[r²SCAN] Mg₂Co₃Ni (R3̄m, #166): Mg magnetic moment = -0.09 μ_B, Co magnetic moment = 1.82 μ_B, Ni magnetic moment = 0.56 μ_B
[r²SCAN] Y₄Rh₃Cu (P4/mmm, #123): Y 4d PDOS at E_F (states/eV/Y atom) = 0.49, Rh 4d PDOS at E_F (states/eV/Rh atom) = 0.53, Cu 3d PDOS at E_F (states/eV/Cu atom) = 0.10
[r²SCAN+rVV10] CsAgNpSe₃ (Cmcm, #63): minimum Ag–Se interatomic distance = 2.59 Å, minimum Np–Se interatomic distance = 2.86 Å, minimum Cs–Se interatomic distance = 3.59 Å
[r²SCAN] Sr₅Bi₃O₁₂ (P1̄, #2): N(E_F) including spin-orbit coupling = 0.14 per eV per atom
[r²SCAN] La2Y3In4 (P21/c): calculated energy gap = 0.00 eV
[r²SCAN] LaMg₅Ga₂ (Immm, #71) (remark: metallic, and in good metals electrons carry most of the heat): B/G ratio = 1.47, longitudinal speed of sound = 5.15 km/s, transverse speed of sound = 3.08 km/s, mean sound speed = 3.41 km/s, θ_D = 356 K, κ_L,min = 0.78 W/(m K)
[r²SCAN] HfMnCu₄ (F4̄3m, #216): nearest-neighbour spacing d(Cu–Cu) = 2.43 Å, minimum Hf–Cu interatomic distance = 2.86 Å, minimum Mn–Cu interatomic distance = 2.86 Å
[r²SCAN] Ba₂PdTiO₆ (Fm3̄m, #225): compression modulus = 170 GPa
[r²SCAN] NaZnPO₄ (P2₁/c, #14): C46 = -0.3 GPa
[r²SCAN] La₂Pd₄AgAs₃ (P4̄m2, #115): volume = 19.9 Å^3/atom
[r²SCAN] Hf₃Ir₂Zn (P4/mmm, #123), Mössbauer signal from 193Ir nuclei: Ir isomer shift δ (vs. Ir metal) = 1.53 mm/s
[r²SCAN] HfPt₂Cu (P4/mmm, #123): CIELAB lightness L* = 77, CIELAB a* = -5, b* (CIELAB color) = 2, chroma (C*_ab) = 5
[r²SCAN] Ni₄AgZn₅ (P4/mmm, #123): ρλ along the worst axis = 11.9 ×10⁻¹⁶ Ω m²
[r²SCAN] Fe₆CoPt (R3̄m, #166): unscreened plasma frequency = 5.56 eV, RMS Fermi velocity = 5.62 ×10⁵ m/s, ρ·λ = 12.4 ×10⁻¹⁶ Ω m², minimum unscreened plasma frequency = 5.48 eV, maximum plasma frequency = 5.71 eV, ρλ product along the best axis = 12.4 ×10⁻¹⁶ Ω m²
[r²SCAN] Ce₂PtGa (Amm2, #38): volume = 24.9 Å^3/atom
[r²SCAN+rVV10] Rb2AgBrCl3 (Amm2): largest sphere-integrated spin magnetic moment = 0.33 μ_B